First-principles data

| crystal | symmetry | system | functional | remark | result |
|---|---|---|---|---|---|
| TiTa<sub>3</sub>Nb<sub>2</sub>C<sub>3</sub> | P3m1, #156 | Mo atom occupying a Ta lattice site (site 1 of 3), on 1 of 12 sublattice sites | PBEsol | - | DOS within ~0.4 eV of E<sub>F</sub> 0.515 states/eV per atom |
| Ca<sub>2</sub>Pt<sub>2</sub>Ga | P-1, #2 | - | HSEsol | - | DOS within ~0.4 eV of E<sub>F</sub> 0.270 states/eV per atom |
| Hf<sub>4</sub>NbC<sub>5</sub> | R-3m, #166 | N atom occupying a C lattice site (site 3 of 3), on 1 of 20 sublattice sites | mBEEF | - | DOS within ~0.4 eV of E<sub>F</sub> 0.199 states/eV per atom |
| MgY<sub>8</sub>S<sub>4</sub> | C2/m, #12 | neutral C interstitial, 26-site supercell | r²SCAN+D3(BJ) | - | DOS within ~0.4 eV of E<sub>F</sub> 0.630 states/eV per atom |
| Cu3Al | P63/mmc | neutral Cu vacancy, 24-atom cell | r2SCAN | doubtful | DOS within ~0.4 eV of E<sub>F</sub> 0.305 states/eV per atom |
| Pb<sub>3</sub>CdSn<sub>2</sub>Te<sub>6</sub> | Pm, #6 | neutral Sn-site vacancy (site 1 of 2), 24-site supercell | r2SCAN | - | DOS within ~0.4 eV of E<sub>F</sub> 0.233 states/eV per atom |
| ScMnPb | P-62m, #189 | - | N12 | - | DOS within ~0.4 eV of E<sub>F</sub> 0.968 states/eV per atom; DOS spin polarization near E<sub>F</sub> -33.18 %; largest atomic spin magnetic moment 2.424 μB |
| Hf<sub>2</sub>Zr<sub>2</sub>O | P4/mmm, #123 | - | r2SCAN | - | DOS within ~0.4 eV of E<sub>F</sub> 0.714 states/eV per atom |